First-principles data

At the r²SCAN+rVV10 level, the (001) surface plane of CuInZr2S6 (P2_1/m) shows an E_vac − E_VBM of 6.04 eV. According to DFT-r2SCAN, the (01-12) surface plane of Al4Mo2O9 (P-3c1) has an E_vac − E_VBM of 4.53 eV. According to DFT-r2SCAN, the (2-1-12) surface plane of Ca9As2S6 (P-31m) has an E_vac − E_VBM of 3.71 eV. According to DFT-r2SCAN, the (100) surface plane of zircon-type ZrSiO4 has an E_vac − E_VBM of 7.73 eV.